Calculated properties

HSE gives the F_i–B_Ga pair in α-GaN (charge 0, spin 1/2, about Cs symmetry, nucleus: Ga with 4 N at 1.90 to 1.94 Å, 1.9 Å from the atom with the most spin, mean of 2 alike) (remark: the isotropic part lacks core polarization) a ⁶⁹Ga isotropic hyperfine coupling of -60.2 MHz and a Ga-69 dipolar hyperfine constant A_dip (A∥ = A_iso + 2A_dip) of 1.01 MHz.

r2SCAN on HSE06 geometries gives N on As's site next to Sn on Ga's site in zinc-blende GaAs (F-43m) (charge 0, spin 1/2, about C3v symmetry, nucleus: Ga with 4 As at 2.46 Å, 10.39 Å from the atom with the most spin, mean of 3 alike) (remark: a mean over unlike nuclei or directions; the isotropic part lacks core polarization; in a test radical the isotropic part was over 25% off the all-electron value) a ⁶⁹Ga isotropic hyperfine coupling of 42.2 MHz and a Ga-69 dipolar hyperfine constant A_dip (A∥ = A_iso + 2A_dip) of 1.36 MHz.